[DFT-LDA] monoclinic NiAl2(100) surface (C2/m, No. 12), 6.3 Å slab: workfunction = 4.5 eV